When the (110) CaCu surface (space group Pm-3m, No. 221) is calculated with RPBE, the Ea(NH₃(g) dissociative adsorption, RPBE) is 0.51 eV, the ΔE‡(NH₃* dissociation, RPBE) is 1.00 eV, the ETS for NH₃ dissociation in RPBE is 0.51 eV, the RPBE E_ads(NH₃, molecular) is -0.49 eV and the RPBE dissociative adsorption energy of NH₃ (adjacent fragments) is -0.55 eV. When the (10-1) surface of CaLaNiCu3 (space group Cm) is calculated with RPBE, the Ea(NH₃(g) dissociative adsorption, RPBE) is 0.43 eV, the ΔE‡(NH₃* dissociation, RPBE) is 0.97 eV, the ETS for NH₃ dissociation in RPBE is 0.43 eV, the RPBE E_ads(NH₃, molecular) is -0.54 eV and the RPBE dissociative adsorption energy of NH₃ (adjacent fragments) is -0.71 eV. We ran RPBE on the (001) surface of Li2Zn (space group I4/mmm) and found that its Ea(NH₃(g) dissociative adsorption, RPBE) is 0.75 eV, its ΔE‡(NH₃* dissociation, RPBE) is 1.19 eV, its ETS for NH₃ dissociation in RPBE is 0.75 eV, its RPBE E_ads(NH₃, molecular) is -0.44 eV and its RPBE dissociative adsorption energy of NH₃ (adjacent fragments) is -0.66 eV. When the (001) surface of LaNi3CuZn (space group P2/m) is calculated with RPBE, the Ea(NH₃(g) dissociative adsorption, RPBE) is 0.40 eV, the ΔE‡(NH₃* dissociation, RPBE) is 0.86 eV, the ETS for NH₃ dissociation in RPBE is 0.40 eV, the RPBE E_ads(NH₃, molecular) is -0.46 eV and the RPBE dissociative adsorption energy of NH₃ (adjacent fragments) is -1.26 eV. When the (103) ThCu₂Si₂ surface (space group I4/mmm, No. 139) is calculated with RPBE, the Ea(NH₃(g) dissociative adsorption, RPBE) is 0.30 eV, the ΔE‡(NH₃* dissociation, RPBE) is 1.02 eV, the ETS for NH₃ dissociation in RPBE is 0.30 eV, the RPBE E_ads(NH₃, molecular) is -0.72 eV and the RPBE dissociative adsorption energy of NH₃ (adjacent fragments) is -0.41 eV. When the (001) ThCr2Si2-type ScCo₂Si₂ surface is calculated with RPBE, the Ea(NH₃(g) dissociative adsorption, RPBE) is 0.36 eV, the ΔE‡(NH₃* dissociation, RPBE) is 1.06 eV, the ETS for NH₃ dissociation in RPBE is 0.36 eV, the RPBE E_ads(NH₃, molecular) is -0.70 eV and the RPBE dissociative adsorption energy of NH₃ (adjacent fragments) is -0.74 eV. We ran RPBE on the (011) YZn₂ surface (space group Imma, No. 74) and found that its Ea(NH₃(g) dissociative adsorption, RPBE) is 0.18 eV, its ΔE‡(NH₃* dissociation, RPBE) is 0.94 eV, its ETS for NH₃ dissociation in RPBE is 0.18 eV, its RPBE E_ads(NH₃, molecular) is -0.76 eV and its RPBE dissociative adsorption energy of NH₃ (adjacent fragments) is -1.00 eV. We ran RPBE on the (001) surface of BaAl2Si2 (space group I4/mmm) and found that its Ea(NH₃(g) dissociative adsorption, RPBE) is 0.61 eV, its ΔE‡(NH₃* dissociation, RPBE) is 0.97 eV, its ETS for NH₃ dissociation in RPBE is 0.61 eV, its RPBE E_ads(NH₃, molecular) is -0.37 eV and its RPBE dissociative adsorption energy of NH₃ (adjacent fragments) is 0.46 eV. We ran RPBE on the (011) KHg2-type SrAl₂ surface and found that its Ea(NH₃(g) dissociative adsorption, RPBE) is 0.44 eV, its ΔE‡(NH₃* dissociation, RPBE) is 0.99 eV, its ETS for NH₃ dissociation in RPBE is 0.44 eV, its RPBE E_ads(NH₃, molecular) is -0.55 eV and its RPBE dissociative adsorption energy of NH₃ (adjacent fragments) is -0.62 eV. We ran RPBE on the (011) facet of strontium digallide (SrGa₂) (space group Imma, No. 74) and found that its Ea(NH₃(g) dissociative adsorption, RPBE) is 0.47 eV, its ΔE‡(NH₃* dissociation, RPBE) is 1.03 eV, its ETS for NH₃ dissociation in RPBE is 0.47 eV, its RPBE E_ads(NH₃, molecular) is -0.56 eV and its RPBE dissociative adsorption energy of NH₃ (adjacent fragments) is -0.49 eV. When the (001) LaMn₂Si₂ surface (space group I4/mmm, No. 139) is calculated with RPBE, the Ea(NH₃(g) dissociative adsorption, RPBE) is 0.49 eV, the ΔE‡(NH₃* dissociation, RPBE) is 0.95 eV, the ETS for NH₃ dissociation in RPBE is 0.49 eV, the RPBE E_ads(NH₃, molecular) is -0.47 eV and the RPBE dissociative adsorption energy of NH₃ (adjacent fragments) is -0.85 eV. We ran RPBE on the (001) Ce₂CoGe surface (space group Pmmn, No. 59) (remark: on (001), nearest to Ce and Ge) and found that its Ea(NH₃(g) dissociative adsorption, RPBE) is 0.44 eV, its ΔE‡(NH₃* dissociation, RPBE) is 0.94 eV and its ETS for NH₃ dissociation in RPBE is 0.44 eV.